First-principles data

HfTaCd [No. 129] was studied in DFT-r2SCAN, where its resistivity from phonons at 300 K (in the basal plane) equals 30.82 μΩ cm, its resistivity from phonons at 300 K (along c) equals 83.13 μΩ cm, its electron-phonon coupling constant λ equals 0.576 and its electrons' mean free path at 300 K equals 5.431 nm. Within DFT-PBEsol, HfTaN2 [No. 194] is found to have a resistivity from phonons at 300 K (in the basal plane) of 55.64 μΩ cm, a resistivity from phonons at 300 K (along c) of 32.54 μΩ cm, an electron-phonon coupling constant λ of 1.265 and an electrons' mean free path at 300 K of 2.367 nm.